Simulation summary

Calculations on a Cl atom (bonded to Si; one of 2 alike) of intact adsorbed SiHCl3 on pristine AlN(10-10) (coverage 1.08 per nm²) with HSE06 ΔSCF on r²SCAN+rVV10 geometries (remark: its lab check passed, but had no case like this; partly dissociated, with a bond stretched by over 18%; at best metastable, as a reacted form is lower) yield a core-level Cl 2p3/2 binding energy (from the vacuum level of the adsorbate-free surface, calibrated to one measured line) of 204.79 eV.

With r²SCAN ΔSCF on r²SCAN+rVV10 geometries, we obtain for a Cl atom (bonded to Ti, and to Ga of the surface; one of 2 alike) of intact adsorbed TiCl4 on pristine GaAs(110) (coverage 0.74 per nm²) (remark: its lab check passed, but had no case like this) a core-level Cl 2p3/2 binding energy (from the vacuum level of the adsorbate-free surface, calibrated to one measured line) of 203.75 eV.